[rMS-RPBEl] Ru2VO6 in Cmmm (remark: doubtful: it includes the strain energy of another functional's geometry): E_form = -1.3 eV per atom
[HSE06] SrLaO4 in C2/m, C2/m order with 54% unlike pairs (remark: doubtful: it includes the strain energy of another functional's geometry): configurational energy (Cm ordering taken as zero) = -11.67 meV atom⁻¹
[PET-OMat-S (machine-learned potential)] monoclinic CrAu5 in C2/m, No. 12: cell volume per atom = 17 Å³/atom
[SevenNet-l3i5 (machine-learned potential)] rhombohedral Ru3Sn4 in R-3m, No. 166: lowest ω_opt(Γ) (< 0 if imaginary) = 49.96 1/cm
[G0W0+BSE] trigonal S in P3_221, No. 154, +3% (11-20) biaxial strain: lowest direct exciton binding energy = 0.856 eV, E_opt (first bright exciton) = 3.467 eV, refractive index at 589 nm including excitonic effects = 2.386 [expt.: unstrained S (orthorhombic, Fddd): refractive index 2.04 (at 589 nm, anisotropic crystal)]
[r2SCAN+rVV10] trigonal SnMo3Se2Te6 in P3m1, No. 156: mass density = 7.121 g/cc, ⟨d_NN⟩ = 2.733 Å, unit cell dimension a = 3.546 Å, c = 28.48 Å, average nearest-neighbor distance at the 6-coordinate Sn site = 2.954 Å
[LDA] TiSn3S7Te in P3m1, +2.4% uniaxial strain along [11-20] (remark: doubtful: the average over energy may be far from the value at the Fermi level itself, and can even change the other way): average DOS within approximately ±0.4 eV of the Fermi level = 0.312 states/eV per atom
[HSE06+D3(BJ)] triclinic C10H18Br2N4S2Sn in P-1, No. 2, uniaxial [010] strain of +2.4% (remark: doubtful: the cells may differ in a second way, such as a distortion that only some of them made, so their differences needn't come from the stated change): calculated bandgap = 4.6 eV
[LDA] CrPt6Tl in P4/mmm: magnetic moment = 0.3 μB per atom
[r2SCAN] rhombohedral K5CuAs2 in R-3m, No. 166 (remark: doubtful): hole effective mass (harmonic mean over directions) = 1.451 mₑ
[PBEsol] monoclinic Fe3Ni7 in C2/m, No. 12, +4.5% (001) biaxial strain: cell volume per atom = 11 Å³/atom
[PBEsol] W3MoO12 in Pmm2, at 8 GPa: cell volume per atom = 13 Å³/atom
[PET-MAD-S 1.6 (machine-learned potential)] cubic K2SnCl6 in Fm-3m, No. 225: E_form = -1.7 eV per atom [expt.: formation enthalpy -1518 kJ/mol, or -1.748 eV/atom (single crystal, 298 K)]
[r2SCAN] trigonal Nb5MoC3N3 in P3m1, No. 156: cell volume per atom = 11 Å³/atom
[r2SCAN] tetragonal Li2PbSnS2Se2 in P-42m, No. 111, P2 ordering, 67% unlike pairs: electron band mass = 0.48 mₑ
[HSE06] Ni2SiO4 spinel, +3% (001) biaxial strain: calculated bandgap = 4.4 eV